Simulation summary

| Formula | Space group | Case | Theory | Remark | Result |
|---|---|---|---|---|---|
| O-deficient orthorhombic Pca2_1 Hf0.5Zr0.5O2 with uncompensated vacancies on 1.56% of the O sites | - | stress-free, one SQS (Hf16Zr16O63), homogeneous switching, polar layers become spacers and spacers become polar | LDA | the same calculation in r2SCAN+rVV10 missed its lab check; real films switch at far lower fields | intrinsic coercive field from the maximum slope of the switching path, forward 14.5 MV/cm; backward-switching intrinsic Ec, from the steepest gradient of the energy–polarization path 12.3 MV/cm |
| borophosphosilicate glass with a 3:2:14 molar ratio of boron to phosphorus to silicon (model composition Si28B6P4O75) | - | reaction P=O + NH3 → P(NH2)-OH of one molecule with one P=O bond, at one typical double bond, 1.45 Å long, between O bonded to 1 P in all and the attacked P, whose O ligands lie at 1.45, 1.56, 1.56 and 1.58 Å | r2SCAN on r2SCAN+rVV10 geometries | the same calculation in r2SCAN+rVV10 missed its lab check on reaction energies; the glass is a bond-switching model | ΔrE relative to the infinitely separated molecule and glass, negative if exoergic 0.95 eV |
| polar orthorhombic (Pca21) HfO2 with Ba on 3.12% of the cation sites and compensating vacancies on 1.56% of the O sites | - | clamped to the polar phase's (111) plane at +1% biaxial strain, in its own lowest orientation, one quasi-random Hf31BaO63 cell | r2SCAN+rVV10 | - | ECN(Ba) 7.0; mean bond distance of Ba to its bonded neighbours 2.597 Å; ECN(Hf) 6.6; mean bond distance of Hf to its bonded neighbours 2.134 Å; ECN(O) 3.3; mean bond distance of O to its bonded neighbours 2.134 Å |
| a free-standing (100) film of 6 cation layers cut from monoclinic (P21/c) HfO2 | - | at +3% biaxial strain, bare | r2SCAN+rVV10 | not checked against measurements | average bond length in cation layer 1 from the surface (averaged over both surfaces) 2.075 Å; average bond length in cation layer 2 from the surface (averaged over both surfaces) 2.138 Å; average bond length in cation layer 3 from the surface (averaged over both surfaces) 2.143 Å |
| InGaZnO4 in a low-density amorphous state at 5.24 g/cm³ | - | Zn atom (bonded to 4 O; 3.73 Å from the defect) at an O vacancy (charge 0; the missing O was bonded to 1 In, 1 Ga and 2 Zn; nearest metals Ga at 1.5 Å, In at 1.9 Å, Zn at 2.4 Å, Zn at 2.5 Å and Zn at 3.6 Å) | r²SCAN | such values missed their lab check; a learned potential made the glass | C_Q (e²qQ/h) of ⁶⁷Zn -24.4 MHz; asymmetry ηQ of the quadrupole coupling tensor 0.55 |
| clean Cu(111) surface | - | S atom (in F3S, which has no bond to the surface; bonded to 3 F) of reacted SF6 (split into F3S (with no bond to the surface) and 3 × F (on Cu)), surface concentration Γ = 1.14 nm⁻² | PBEsol ΔSCF on r2SCAN+rVV10 geometries | its lab check passed, but had no case like this; other products may be lower; a charge-transfer final state, so the main line may lie higher | S 2p3/2 core-electron binding energy (CEBE) from EF on a scale anchored to one measured line 168.39 eV |
| model native oxide of W: a-WO3, 4.1 OH nm⁻² | - | butanethiol adsorbed, cell footprint 1.46 nm² | r2SCAN+rVV10 | not checked against measurements; one patch of a glass that a learned potential made | molecular ΔE_ads (negative for binding) -0.89 eV |
| SiH2F(ads) → SiH2(ads) + F(ads) on Si-terminated NiSi2(111) | - | - | r2SCAN+rVV10//rev-vdW-DF2 | not checked against measurements | surface reaction energy ΔE, each adsorbate in its own cell -0.16 eV |
| gaseous Rh(O)H | - | name: hydridooxorhodium | r2SCAN-D4//ωB97X-D3(BJ) | the singlet is spin-contaminated, so the true gap is probably about twice this | ΔE(triplet → singlet) excluding zero-point energy 0.25 eV |
| C vacancy near the interface of SiO2 on the (0001) and (000-1) faces of 4H-SiC | - | 6.4 Å into the 4H-SiC from interface 1, the Si face, (0001), of 4H-SiC against SiO2, at a site bonded to 4 Si, Fermi level at the VBM of 4H-SiC, against graphite | HISS | one site in one model; not checked against measurements | formation energy (q = +2) 1.40 eV; formation energy (q = +1) 3.31 eV; formation energy (q = 0) 5.28 eV; formation energy (q = -1) 8.40 eV; formation energy (q = -2) 11.58 eV |
| amorphous SiO2 with 4.1 OH per nm² | - | etch step (*O)3Si(OH) + FNO(g) → (*O)3SiF + OH(NO)(g) (FNO replacing OH), at a site where one Si atom starts bonded to O at 1.59, O at 1.61, O at 1.64, O at 1.65 Å, 1.45 nm² cell | ωB97M-V//r2SCAN+rVV10 with a CCSD(T) cluster correction | r2SCAN+rVV10 missed its lab check on barriers; a lower path may exist; one patch of a glass that a learned potential made; one site of one small amorphous model; the saddle may be that of another motion; the surface is metastable, as it has a lower form | ΔE‡ relative to the adsorbed state 0.68 eV; TS energy relative to separated reactants 0.22 eV; reverse barrier from the adsorbed products 1.00 eV; Ea,overall (largest rise from any state to a later one, incl. desorption) 0.78 eV |
| reaction Ru(PF3)* → Ru* + PF3* on Ru(0001) precovered with 5.9 CO per nm² | - | 1.02 nm² of surface per periodic cell | RPBE//rev-vdW-DF2 | this method puts whole depositions too far uphill | surface reaction energy ΔE, each adsorbate in its own cell -0.01 eV |
| zinc-blende GaP | F-43m | W on Ga's site, net spin 2 μB at charge +1 and 1 μB at charge 0 | DD-r2SCAN | - | E(+/0) - E_VBM 1.12 eV; E_CBM - E(+/0) 1.24 eV |
| bare bixbyite In2O3(111) | - | C atom (in C3H9Si; bonded to 3 H and Si; C-Si 1.86 Å; one of 2 alike) of the adsorbed product of the step SiMe3(NMe2) → SiMe3* + NMe2*, coverage 0.56 per nm² | r2SCAN ΔSCF on r2SCAN+rVV10 geometries | not checked against measurements; the product may have lower forms | ΔEB(C 1s) relative to C bound to one Si and 3 H in gaseous (CH3)3SiN(CH3)2 -0.61 eV; ΔBE_initial(C 1s) vs. C bonded to 3 H and Si in SiMe3(NMe2)(g) 0.40 eV; screening part of the carbon 1s core-level shift measured from C with 3 H and one Si as bonded neighbours in SiMe3(NMe2) vapour -1.01 eV |
| dissociative electron attachment to gas-phase GaCl3(AsH3) yielding GaCl2(AsH3)⁻ + Cl | - | - | PBE0-D3(BJ)//ωB97X-D3(BJ) | not checked against measurements | 0 K thermochemical threshold energy 1.50 eV |
| Co | P63/mmc | Fe on Co's site at the basal ⟨a⟩ edge dislocation, Burgers vector 1/3⟨11-20⟩, line along ⟨1-100⟩, glide plane (0001), one defect per 8.7 Å of line | RPBE | the same calculation in r2SCAN missed its lab check in other metals | binding energy to the dislocation (positive = attractive) 0.19 eV |
| cyclo[CH2CH2CH2CH2CH] adsorbed on Mo/Si-terminated tetragonal MoSi2(110) | - | - | rev-vdW-DF2 | - | shortest C–Si bond length between adsorbate and surface 1.95 Å; longest C-C bond length in the adsorbate 1.55 Å |
| O vacancy holding two H in amorphous In-Ga-Zn oxide (In:Ga:Zn = 1:1:4) | - | mean value over the sites | HISS + transition-state theory with r2SCAN prefactors | a learned potential made the glass; not checked against measurements | log10 of the per-second rate, lowest barrier, for 2 M–H → M–H + hydroxyl at charge 0 and 100 °C -9.9; log10 of the per-second rate, lowest barrier, for 2 M–H → M–H + hydroxyl at charge 0 and 250 °C -3.5; log10 of the per-second rate, lowest barrier, for 2 M–H → M–H + hydroxyl at charge 0 and 400 °C 0.2 |
| clean Mo(110) surface | - | reacted HBr (split into Br (on Mo) and H (on Mo)), surface concentration Γ = 0.89 nm⁻² | r2SCAN on r2SCAN+rVV10 geometries | other products may be lower | work function with the adsorbate present 4.51 eV |
| loss of hydrogen to the surface, cyclo[CH2CHCHCHCH2CHCHCH]* → cyclo[CH2CHCHCHCHCHCHCH]* + H*, on Al-terminated θ-CuAl2(001) | - | - | harmonic transition-state theory on r2SCAN+rVV10//rev-vdW-DF2 | the same calculation in rev-vdW-DF2 missed its lab check on barriers | decadic logarithm of the forward rate coefficient in s⁻¹ at 200 °C 2.4; decadic logarithm of the forward rate coefficient in s⁻¹ at 300 °C 4.4; decadic logarithm of the forward rate coefficient in s⁻¹ at 400 °C 5.8; log₁₀(k_−1/s⁻¹), reverse step, per site with θ = 1 for each reacting adsorbate, T = 300 °C 7.5 |
| non-crystalline In–Ga–Zn oxide with [In]:[Ga]:[Zn] = 1:1:2 | - | O atom (bonded to 1 In and 2 Ga; 3.28 Å from the defect) at an O vacancy (charge +2; the missing O was bonded to 1 In, 1 Ga and 2 Zn; nearest metals Zn at 2.4 Å, In at 2.5 Å, Zn at 2.7 Å, Zn at 2.9 Å and Ga at 3.0 Å) | r²SCAN | such values missed their lab check; a learned potential made the glass; includes a lasting rearrangement of the glass | ¹⁷O quadrupolar coupling constant C_Q 5.13 MHz; asymmetry ηQ of the quadrupole coupling tensor 0.59 |
| amorphous gallium zinc oxide with an atomic Ga:Zn ratio of 1:1 | - | O atom (bonded to 1 Ga and 3 Zn; 2.62 Å from the defect) at interstitial H (charge +1; as a hydroxyl; nearest metals Ga at 2.2 Å, Zn at 2.4 Å, Zn at 2.5 Å, Zn at 2.6 Å and Ga at 2.7 Å) | r²SCAN | such values missed their lab check; a learned potential made the glass; the sign means little, as η is near 1 | ¹⁷O quadrupolar coupling constant C_Q -3.77 MHz; asymmetry ηQ of the quadrupole coupling tensor 0.92 |
| the gas-phase reaction SiMe(OMe)3 + NH3 → SiMe(NH2)(OMe)2 + MeOH | - | - | transition-state theory on ωB97M(2)//PBE0-D3(BJ) | not checked against measurements; the barrier from the reactants' complex may be much higher | log10 of the pseudo-first-order rate constant in s⁻¹ at 100 Pa of co-reactant and 200 °C -12.8; log10 of the pseudo-first-order rate constant in s⁻¹ at 100 Pa of co-reactant and 300 °C -10.2; log10 of the pseudo-first-order rate constant in s⁻¹ at 100 Pa of co-reactant and 400 °C -8.4 |
| PO* → O* + P* on the Si-terminated PtSi(011) surface (b < a < c setting) | - | - | harmonic transition-state theory on r2SCAN+rVV10//rev-vdW-DF2 | the same calculation in rev-vdW-DF2 missed its lab check on barriers; the surface itself rearranges | log₁₀(k_−1/s⁻¹), reverse step, per site with θ = 1 for each reacting adsorbate, T = 300 °C 9.0 |
| gas-phase dissociative ionization e⁻ + ZnMe(OCH2CF3) → ZnMe + OCH2CF3⁺ (rearranged) + 2 e⁻ | - | - | r2SCAN-D4//ωB97X-D3(BJ) | not checked against measurements | 0 K thermochemical threshold energy 11.77 eV |
| the reaction Ru(CH2C(CH)CH2)* → Ru* + CH2C(CH)CH2* on Al-terminated RuAl(100) | - | - | harmonic transition-state theory on optB88-vdW//rev-vdW-DF2 | the same calculation in rev-vdW-DF2 missed its lab check on barriers | decadic logarithm of the forward rate coefficient in s⁻¹ at 200 °C 4.8; decadic logarithm of the forward rate coefficient in s⁻¹ at 300 °C 6.2; decadic logarithm of the forward rate coefficient in s⁻¹ at 400 °C 7.2; log₁₀(k_−1/s⁻¹), reverse step, per site with θ = 1 for each reacting adsorbate, T = 300 °C 6.2 |
| HN(CH3)2 ligand loss from Ta(HN(CH3)2)(NH2)* to give Ta(NH2)* and HN(CH3)2* on the N-terminated ε-TaN(10-11) surface | - | - | rev-vdW-DF2 | the barrier may be too low, as DFT didn't follow the whole path | dTS(Ta-N), breaking bond 3.39 Å; magnitude of the imaginary vibrational wavenumber at the saddle point, slab kept rigid 56 cm-1; q_ads(TS), net Bader charge 0.72 e; ZPE difference between transition state and initial state -0.07 eV |
| regular hafnium-oxygen bond near the interface of amorphous HfO2 on amorphous InGa3Zn2O8 | - | 1.7 Å into the amorphous HfO2 from interface 1, total charge 0, reaction: Hf-O + H2 → Hf-H + H-O | HSE06 + transition-state theory with a kT/h prefactor | one path at one site in one model; not checked against measurements | decadic logarithm of the forward rate constant in 1/s, corrected for zero-point energy, at 125 °C -3.4; decadic logarithm of the forward rate constant in 1/s, corrected for zero-point energy, at 400 °C 3.5; log10 of the reverse-reaction rate per second with zero-point vibrational energy correction, 125 °C 5.7; log10 of the reverse-reaction rate per second with zero-point vibrational energy correction, 400 °C 8.9 |
| reaction NbOCl2(g) + e⁻ → NbCl2⁺(g) + O⁻(g) + e⁻ | - | - | B2GP-PLYP-D3(BJ)//ωB97X-D3(BJ) | not checked against measurements | 0 K thermochemical threshold energy 14.17 eV |
| Si-O hydrolysis of Si(NH2)3-OSiH3 (SiON cluster model) by H2O(l) | - | associative mechanism, in pure water, 3 extra water molecules treated explicitly | r2SCAN-D4/SMD//B3LYP-D4 | this method missed its lab check; the change with temperature is unreliable; probably overstates the barrier, as another protonated group would leave first | log10 k (Eyring, per bond, k in s⁻¹, 80 °C, pure water) 1.6; log10 k (Eyring, per bond, k in s⁻¹, 160 °C, pure water) 3.4 |
| gas-phase reaction SiCl(CH3)3 + CH3OH → Si(CH3)3(OCH3) + HCl | - | - | r2SCAN-D4//ωB97X-D3(BJ) | - | enthalpy of reaction at 298 K 6.1 kJ mol⁻¹ |
| gaseous Ti(MeCp)Br3⁻ | - | doublet, anion of: tribromo(methylcyclopentadienyl)titanium | ωB97X-D3(BJ) | - | E_ZPE 3.141 eV |